[r²SCAN] B2F7Li in No. 12: theoretical density = 2.23 g/cm3, energy relative to competing phases = 6 meV atom⁻¹, cohesive energy of the solid = 5.11 eV atom⁻¹
[r²SCAN] Cu2SiTe3 in No. 44: theoretical density = 5.73 g/cm3, energy relative to competing phases = 23 meV atom⁻¹, cohesive energy of the solid = 3.32 eV atom⁻¹, N(EF) = 0.12 per eV per atom [measured: Cu2SiTe3 (cubic): density 5.47 g/cm³ (possibly tetragonal)]
[r2SCAN+rVV10] As3Cu3NaSr2 in No. 189: calculated Eg = 0.0 eV
[r²SCAN] Cs3F7Mn in No. 127 (remark: the magnetic order is undecided): total magnetic moment per atom = 0.3 Bohr magnetons per atom
[r2SCAN+U] F8MnTi in No. 12: total magnetic moment per atom = 0.0 Bohr magnetons per atom
[a learned potential, on a structure that the potential relaxed and DFT didn't] GaHf2Rh4Sb in No. 123: MLIP-relaxed volume (no DFT relaxation) = 15.87 Å3/atom, energy of formation ΔEf from a machine-learned interatomic potential at the geometry optimized with that potential rather than DFT = -0.886 eV atom⁻¹, ΔE_MLIP vs. competing phases (MLIP-relaxed, not DFT-relaxed) = 75 meV atom⁻¹
[r²SCAN] BaCrH8 in I-4m2: total magnetic moment per atom = 0.0 Bohr magnetons per atom
[a study of an altermagnet's splitting in HSE06 (with r2SCAN+U+rVV10's k-mesh correction)] TiBr2 (titanium(II) bromide) in No. 227 (remark: from a coarse k-mesh): mean AM spin splitting at the HSE06 level = 0.028 eV